First-principles data

## ordered HfTe₁.₅Se₂.₅ [Pm]
PBEsol results
longitudinal wave velocity of the polycrystalline aggregate: 3.138 km s⁻¹
speed of sound (shear waves, polycrystal): 2.017 km s⁻¹
Debye temperature from elastic constants: 221.9 K